trigonal SiO₂ (space group P3₁21, No. 152), α-quartz structure, (011̄1)[1̄21̄3̄] shear, all other stress components relaxed by r2SCAN (remark: the indices depend on the axes' setting, which may be turned 180° about c from the usual one) → d(Si–O) of the most stretched bond at shear strain γ = 38.5% 1.651 Å, d(Si–O) of the most stretched bond at shear strain γ = 42% 1.657 Å, d(Si–O) of the most stretched bond at shear strain γ = 43% 1.657 Å, d(Si–O) of the most stretched bond at shear strain γ = 43.8% 1.659 Å, d(Si–O) of the most stretched bond at shear strain γ = 44.6% 1.659 Å, d(Si–O) of the most stretched bond at shear strain γ = 45.5% 1.643 Å